Formula; Symmetry; System; Functional; Remark; Result
TaW₂N₃ (tantalum tungsten nitride); P6̄2c; under biaxial strain of -1.2% in the (0001) plane; PBE; -; mean atomic volume 10.3 A^3/atom
CdMnO2; R-3m; +2.4% biaxial strain in the (0001) plane, other dimensions held; SevenNet-l3i5 (machine-learned potential); -; "energy difference ΔE with respect to the unstrained lattice 11.57 meV atom⁻¹; average in-plane stress (tensile positive) 6.012 GPa"
Sr₂TiMnO₆ (strontium titanium manganese oxide); Fm3̄m; -; MACE-MPA-0 (machine-learned potential); not the ground state; mean atomic volume 11.9 A^3/atom
delta-Ni₅Ga₃; -; uniaxially strained by +3% along [100]; WC; -; calculated bandgap 0.00 eV
K₂Br₃ (potassium bromide); R3̄c; at a pressure of 8 GPa; PBEsol; doubtful; density of states within about 0.2 eV of the Fermi energy 0.442 states/eV per atom
Li₃GeC₂; Imm2; in the Li₃SnC₂ lattice; PBE; -; "mean distance to the closest neighbouring atom 1.930 Å; avg. 1NN shell distance (Ge site) 1.777 Å"
Ta3NbN4O4; Cm; -3% biaxial strain in the (100) plane, other dimensions held; GLLB-SC; doubtful; m_e* 0.75 m_0
CdZnTi₂O₆ (cadmium zinc titanium oxide); R3; under biaxial strain of +1% in the (0001) plane; MACE-MPA-0 (machine-learned potential); -; mean atomic volume 11.6 A^3/atom
SnSi₃Ge₄; Cm; ordered Cm structure with 46% unlike-atom pairs; GFN1-xTB (tight binding); -; ΔE relative to the Cm ordered structure (42% unlike pairs) -7.391 meV atom⁻¹
NaSbTe₂; P4/mmm; -; PBE; doubtful: it includes the strain energy of another functional's geometry; structural energy difference relative to the P3m1 form -6.10 meV atom⁻¹
ScAlN₂ (scandium aluminum nitride); P4/mmm; -; r²SCAN; -; mean atomic volume 10.0 A^3/atom
MgTe (magnesium telluride); P6₃mc; -; PBEsol; without LO-TO splitting; maximum zone-center phonon frequency (no LO-TO splitting) 276 cm-1
Ga₃As₂Sb; P3m1; -; r²SCAN; -; "mean distance to the closest neighbouring atom 2.484 Å; unit-cell edge length a 4.121 Å; c 10.11 Å; mean distance between the gallium site and the 4 closest atoms 2.526 Å"
TiSiC₂; R3m; uniaxially strained by +2% along [0001]; HSE06; -; calculated minimum direct band gap 2.131 eV
ScTaO₄ (scandium tantalate); P2₁; uniaxially strained by +0.5% along [100]; PBE; -; "longest O bond length in the first coordination shell 2.233 Å; mean ε_trans -0.143 %"
Cs₂AgGaCl₆ (cesium silver gallium chloride); Fm3̄m; -; PBEsol; -; mean atomic volume 26.1 A^3/atom